Calculated properties

Formula; Space group; System; Functional; Remark; Result; measured
L21 Fe2MnAl; -; (2 1 0) facet; DFT (r2SCAN); -; work function 4.3 eV; -
InTeSe; P2_1/c, monoclinic; -; the Wannier-Mott model (on r²SCAN's masses and permittivity); by the Wannier-Mott model; theoretical binding energy of the exciton that the optical gap counts 0.02 eV; -
potassium sodium aluminum oxide (K2NaAlO3); P-1, triclinic; -; DFT (r2SCAN); -; net magnetic moment 0.0 μB per atom; -
Ni-Au-Sn compound NiAuSn; Pnma, orthorhombic; (1 0 0) facet, ISPIN = 1; DFT (r2SCAN); -; surface energy 1.1 J/m²; -
rock-salt quicklime; -; -; r²SCAN+rVV10; -; formation energy -3.3 eV per atom; formation enthalpy = -635.09 kJ/mol
Nb-Rh-Be compound NbRh6Be5; Immm, orthorhombic; -; derived from VASP (r²SCAN) and from the RPA on formation and cohesion (on r²SCAN's orbitals); -; excess of the RPA's formation energy over the functional's 0.03 eV per atom; -
CaLaCoNbO6; Pc, monoclinic; -; hybrid DFT (HSE06); -; formation energy -2.9 eV per atom; -
cubic zirconium vanadate; Pa-3, cubic; -; hybrid DFT (HSE06); -; net magnetic moment 0.0 μB per atom; -
rubidium lutetium copper sulfide (Rb2Lu4Cu4S9); C2/m, monoclinic; -; r²SCANh; -; volume 21 Å³ per atom; -
BaSe2O5; P21/c; -; DFT (r2SCAN); -; formation energy -1.6 eV per atom; -
calcium vanadium oxide (CaV2O5); Pmmn, orthorhombic; -; r²SCAN+DMFT at 600 K, paramagnetic; -; "largest instantaneous local moment along one axis by DMFT 1.56 μB; paramagnet's largest lasting local moment along one axis by DMFT 0.99 μB; gap of the paramagnet by DMFT 1.2 eV"; -
Ba-In compound BaIn2; Imma, orthorhombic; (0 1 3) facet; DFT (r2SCAN); -; surface energy 0.6 J/m²; -
Li4PdAl3; P-4m2; -; DFT (r2SCAN); -; formation energy -0.4 eV per atom; -
rubidium tetratitanate (Rb2Ti4O9); C2/m, monoclinic; -; r²SCAN+U; -; formation energy -3.1 eV per atom; -
t-sodium thiophosphate; -; (1 0 1) facet; r²SCAN+rVV10; may be polar; surface energy 0.7 J/m²; -
ordered CdSe0.875S0.125; F-43m, cubic; -; r²SCAN+rVV10; -; "density 5.51 g/cm³; energy above competing phases 3 meV/atom; cohesive energy 2.77 eV/atom"; -
scandium nickel silicide (ScNiSi3); Cmmm, orthorhombic; (1 0 0) facet, ISPIN = 1; DFT (r2SCAN); -; surface energy 1.6 J/m²; -
Ni-Pt-Ga compound Ni2PtGa; P4/mmm, tetragonal; -; DFT (r2SCAN); -; "largest atomic moment 0.51 μB; magnetisation 0.22 T; size of the spin polarisation at Fermi level 55 %; lead of parallel spins over the best other order 37 meV per magnetic atom"; -
chalcopyrite zinc tin phosphide; -; -; DFT (r2SCAN); -; "shear modulus 44 GPa; Young's modulus 109 GPa"; -
Co2Al5; P63/mmc; -; r²SCAN+DMFT at 600 K with a fixed double counting, paramagnetic; -; "paramagnet's gap by DMFT 0.0 eV; mass enhancement by DMFT 1.16; largest instantaneous local moment along one axis by DMFT 1.28 μB; paramagnet's largest lasting local moment along one axis by DMFT 0.04 μB"; -
indium(III) sulfide (In2S3); Cc, monoclinic; (2 0 1) facet; DFT (r2SCAN); -; surface energy 0.4 J/m²; -
zinc indium oxide (Zn2In2O5); R3m, rhombohedral; -; DD-RSH-CAM with spin-orbit coupling; -; theoretical excess of the least direct gap over the band gap by DD-RSH-CAM 0.11 eV; -
Ti-Pd-Cu compound Ti2Pd2Cu; Cmcm, orthorhombic; (1 1 0) facet; DFT (r2SCAN); -; work function 4.0 eV; -
Sr2TeF2; I4/mmm, tetragonal; (0 0 1) facet; DFT (r2SCAN); -; surface energy 0.7 J/m²; -